Computed values

(010) O5 Rb1 Sr2 Ta1 surface (space group #71), 12.5 Å thick film
functional: r2SCAN
ionization energy: 5.03 eV

MoPt2Si3 (space group Pmc21), Ni substituting for Pt (10-fold site), 1 in 8
functional: r2SCAN+rVV10
density of states N(E) averaged over approximately E<sub>F</sub> ± 0.4 eV: 0.217 states/eV per atom